Computed values

La2NiPt4Sb3 (space group P-4m2) was studied in DFT-r2SCAN, where its local magnetic moment on Ni equals 0.79 μB. BaPd2In3 (space group Cmcm) was studied in DFT-r2SCAN, where its B0 equals 66 GPa. Within r2SCAN+rVV10, SmB6O8[B(OH)3](OH)5 (space group P-1) is found to have a B0 of 41 GPa. Within r2SCAN+rVV10, K4ZnP2 (space group R-3m) is found to have a mean Bader effective charge QB of K of 0.75 e, a mean Bader effective charge QB of Zn of 0.08 e and a mean Bader effective charge QB of P of -1.54 e.